When mercury bromide (HgBr₂) (Pa3̄) is calculated with r²SCAN+rVV10, the crystallographic density D_x is 5.99 g cm⁻³ and the cohesive energy per atom is 1.73 eV per atom. In the lab, HgBr2 (Cmc21) shows a density of 5.92 g/cm³ (specific gravity) and a cohesive energy of 1.57 eV per atom (heats of formation). When BaCoAl₈ intermetallic (Fm3̄m) is calculated with PBE, the crystallographic density D_x is 3.36 g cm⁻³, the decomposition energy (negative if stable) is 98 meV per atom, the cohesive energy per atom is 3.65 eV per atom and the total density of states (TDOS) at E_F is 0.22 per eV per atom. We ran r²SCAN+rVV10 on F₅Li₉O₄Pd₂ (Immm) and found that its crystallographic density D_x is 3.97 g cm⁻³, its decomposition energy (negative if stable) is 12 meV per atom and its cohesive energy per atom is 4.31 eV per atom. We ran r²SCAN on CsBaZrF7 (Cmcm) and found that its crystallographic density D_x is 4.00 g cm⁻³, its decomposition energy (negative if stable) is 53 meV per atom and its cohesive energy per atom is 5.38 eV per atom. We ran r²SCAN on GaNaO₆Si₂ (P2) (NSP calculation) and found that its crystallographic density D_x is 2.84 g cm⁻³ and its cohesive energy per atom is 5.67 eV per atom. We ran r²SCAN on iron palladium telluride (FePd₂Te₂) (P2₁/m) and found that its crystallographic density D_x is 8.38 g cm⁻³, its decomposition energy (negative if stable) is 42 meV per atom, its cohesive energy per atom is 3.74 eV per atom and its total density of states (TDOS) at E_F is 0.45 per eV per atom. When Y2Os2Rh3B4 (Fmmm) is calculated with r²SCAN, the crystallographic density D_x is 9.99 g cm⁻³, the decomposition energy (negative if stable) is 44 meV per atom, the cohesive energy per atom is 6.61 eV per atom and the total density of states (TDOS) at E_F is 0.46 per eV per atom. We ran r²SCAN on tantalum manganese carbide (Ta₃Mn₃C) (I4₁md) and found that its crystallographic density D_x is 12.21 g cm⁻³, its decomposition energy (negative if stable) is 20 meV per atom, its cohesive energy per atom is 6.20 eV per atom and its total density of states (TDOS) at E_F is 0.37 per eV per atom.